We ran PW91 on tetragonal InLiO (space group P4/mmm, No. 123) and found that its volume per atom is 13.9 Å3/atom.
We ran PBEsol on ZnCrSi (space group C2) and found that its volume per atom is 12.5 Å3/atom.
When MgSiO3 (space group C2/m) (+2.25% uniaxial strain along [010]) is calculated with PBEsol, the directional harmonic mean hole mass ⟨1/m_h*⟩⁻¹ is 2.551 m_e, the strain energy E_s is 4.598 meV/atom and the uniaxial stress (tension positive) is 6.400 GPa.
When trigonal Mg₂O₃Zn (space group P3̄m1, No. 164) (-1.2% uniaxial strain along [0001]) is calculated with BLYP, the strain energy E_s is 1.368 meV/atom and the uniaxial stress (tension positive) is -3.611 GPa.
When NaAu (space group Fd-3m) is calculated with PBEsol, the formation enthalpy is -0.22 eV/atom.
When β-carborundum is calculated with r²SCAN (remark: doubtful: it includes the strain energy of another functional's geometry), the ΔE relative to P63mc is 0.23 meV/atom.
When trigonal CNTa₂ (space group P3m1, No. 156) (-2% biaxial strain in the (0001) plane) is calculated with rev-vdW-DF2, the density of electronic states g(E) within roughly 0.2 eV on either side of the Fermi level is 0.552 states/eV per atom and the avg. Fermi velocity v_F is 3.706 10⁵ m/s.
When trigonal Al₂CaGe₂ (space group P3̄m1, No. 164) is calculated with optB88-vdW, the density of electronic states g(E) within roughly 0.2 eV on either side of the Fermi level is 0.093 states/eV per atom.